Task: estimate the r2SCAN+rVV10 result for a single Cu adatom on Mo(110) with Zr in a quarter of its top layer (remark: the added element's arrangement is assumed).
Answer: dTS(ad–Mo), shortest, lowest-barrier hop 2.38 Å, elevation above the unadsorbed surface's outermost atom at the activated state of the easiest hop 1.89 Å, Bader charge at the saddle point of the lowest-barrier hop -0.32 e and absolute Hirshfeld spin moment of the adatom at the saddle point of the easiest hop 0.00 Bohr magnetons